Simulation summary

| crystal | space group | system | functional | Seebeck coefficient S at 900 K and zero doping [uV/K] |
|---|---|---|---|---|
| FeB2 | Pnma, no. 62 | temperature: 900 | a constant relaxation time in r2SCAN | 48 |